| Compound | Symmetry | Theory | Mean distance from S to its 7 nearest neighbours [Å] |
|---|---|---|---|
| Sr5N2S2 | C2/m, no. 12 | DFT (r2SCAN) | 3.078 |